First-principles data

| crystal | case | method | remark | quadrupole coupling C_Q of ¹⁷O [MHz] |
|---|---|---|---|---|
| low-density amorphous InGaZnO₄ (5.53 g/cm³) | O atom (bonded to 3 In and 1 Zn; 3.03 Å from the defect) at an O vacancy (charge +2; the missing O was bonded to 3 In and 1 Ga; nearest metals Ga at 2.1 Å, In at 2.4 Å, In at 2.4 Å, In at 2.6 Å and In at 3.1 Å) | LAK on r2SCAN geometries | such values missed their lab check; a learned potential made the glass; the sign means little, as η is near 1 | 1.53 |